First-principles data

rev-vdW-DF2 gives Sn<sub>4</sub>SSe<sub>2</sub>Te [#6] an average distance from the Sn site to its 3 nearest neighbors of 2.826 Å. rev-vdW-DF2 predicts that Sn4S2SeTe [Pm] has an average distance from the Sn site to its 3 nearest neighbors of 2.791 Å. r²SCAN+rVV10 gives Sn<sub>4</sub>SSe<sub>3</sub> [#6] an average distance from the Sn site to its 3 nearest neighbors of 2.737 Å. rev-vdW-DF2 gives Sn<sub>4</sub>Se<sub>3</sub>Te [#6] an average distance from the Sn site to its 3 nearest neighbors of 2.862 Å.